DFT results

We ran transition-state theory on RPBE with PBEsol's prefactor on a single Ni adatom on two layers of pseudomorphic Ni on Cu(100) (remark: not checked against measurements; the added element's arrangement is assumed; the prefactor is assumed, and may be tenfold off) and found that its per-path rate constant for adatom exchange with a surface atom at 25 °C is 17 s⁻¹, its per-path rate constant for adatom exchange with a surface atom at 100 °C is 3200 s⁻¹, its per-path rate constant for adatom exchange with a surface atom at 250 °C is 1.2e+06 s⁻¹ and its per-path rate constant for adatom exchange with a surface atom at 400 °C is 3.4e+07 s⁻¹.
When a single adatom of Cu on Ta(110) with one quarter of its top-layer sites taken by Ga is calculated with transition-state theory on RPBE with r2SCAN+rVV10's prefactor (remark: not checked against measurements; the added element's arrangement is assumed; the prefactor is assumed, and may be tenfold off), the per-path rate constant for adatom exchange with a surface atom at 25 °C is 1.2 s⁻¹, the per-path rate constant for adatom exchange with a surface atom at 100 °C is 390 s⁻¹, the per-path rate constant for adatom exchange with a surface atom at 250 °C is 280000 s⁻¹ and the per-path rate constant for adatom exchange with a surface atom at 400 °C is 1.1e+07 s⁻¹.
We ran transition-state theory on RPBE with r2SCAN+rVV10's prefactor on a single adatom of Mo on W(110) with one quarter of its top-layer sites taken by Pd (remark: not checked against measurements; the added element's arrangement is assumed; the prefactor is assumed, and may be tenfold off) and found that its per-path rate constant for adatom exchange with a surface atom at 25 °C is 0.0031 s⁻¹, its per-path rate constant for adatom exchange with a surface atom at 100 °C is 3.2 s⁻¹, its per-path rate constant for adatom exchange with a surface atom at 250 °C is 9000 s⁻¹ and its per-path rate constant for adatom exchange with a surface atom at 400 °C is 730000 s⁻¹.
When a single adatom of Cu on Mo(110) with one quarter of its top-layer sites taken by Sb is calculated with transition-state theory on PBEsol with r2SCAN+rVV10's prefactor (remark: not checked against measurements; the added element's arrangement is assumed; the prefactor is assumed, and may be tenfold off), the per-path rate constant for adatom exchange with a surface atom at 25 °C is 1.9 s⁻¹, the per-path rate constant for adatom exchange with a surface atom at 100 °C is 550 s⁻¹, the per-path rate constant for adatom exchange with a surface atom at 250 °C is 340000 s⁻¹ and the per-path rate constant for adatom exchange with a surface atom at 400 °C is 1.2e+07 s⁻¹.